DFT results

| crystal | space group | case | method | result | measured |
|---|---|---|---|---|---|
| Y7As3Se6 | #162 | - | r²SCANh | ΔEf -2.10 eV/atom | - |
| TaNi7P2 | #139 | - | r2SCAN | magnetic moment 0.00 μ_B/atom | - |
| SiN | Pnnm | - | r2SCAN | crystal density 2.80 g/cm^3; formation energy ΔEcp relative to the most competing phases 142 meV/atom; cohesive energy per atom 5.71 eV/atom | SiN (phase not stated): density 3.17 g/cm³ (silicocyanogen, (Si2N2)x) |
| LaCo2Ga5 | #123 | - | r2SCAN | average volume per atom 17.2 A^3/atom | - |
| Zr2GeSiSbTe | #115 | - | r2SCAN | ΔEf -0.77 eV/atom | - |
| PrMgNi4 | #216 | - | r2SCAN | ΔEf -0.24 eV/atom | - |
| Rb3VO4 | #62 | H at an interstitial site | derived from HSE06, and from the study of a defect (r²SCAN, against HSE06's band edges) | E_form(H⁺) at the H donor level 1.75 eV | - |
| Zr3TlB5 (0001) | #166 | - | r2SCAN | work function 4.30 eV | - |